O8Si2SnTi [P3, #143], P3 order with 88% unlike pairs | rigid-ion Morse (force field) | total energy minus that of the P3 configuration in which 25% of pairs are unlike: -34.70 meV per atom